First-principles data

| crystal | space group | system | method | result |
|---|---|---|---|---|
| FrRbMnF5 | Pmmm | - | DFT-PBEsol | volume per atom 20.4 Å^3/atom |
| Rb2MnCl6 | Fm-3m | spin-parallel state | DFT-PBEsol | calculated bandgap energy 1.26 eV |
| MgCd4Zn3Te8 | P3m1 | - | hybrid DFT (HSE06) | calculated direct gap Eg,dir 1.613 eV |
| LiHfRhGe | F-43m | - | MACE-MPA-0 (machine-learned potential) | B0 180 GPa |
| CsCrTe2 | R3m | - | WC | volume per atom 31.0 Å^3/atom |
| Pb4Cd2Se5Te | P-3m1 | - | DFT-PBEsol | ΔEf -0.48 eV atom⁻¹ |
| ordered LuSe0.8S0.2 | I4/mmm | (001)-plane biaxial strain: -3% | DFT-PBEsol | density of electronic states g(E) within roughly 0.2 eV on either side of the Fermi level 0.320 states/eV per atom; mean biaxial stress (tension positive) -6.988 GPa |
| NiPd3Te6 | R3m | - | MACE-MPA-0 (machine-learned potential) | volume per atom 24.3 Å^3/atom |
| AuPbBi | P3m1 | - | MACE-MPA-0 (machine-learned potential) | volume per atom 31.2 Å^3/atom |
| Fe7Al2 | P-3m1 | at 2.5 GPa | DFT-PBEsol | ΔV/V -1.404 % |
| Zr2MnZn | P4/mmm | - | hybrid DFT (HSE06) | B0 130 GPa |
| Al3BiTe2 | I4/mmm | - | optB88-vdW | volume per atom 26.7 Å^3/atom |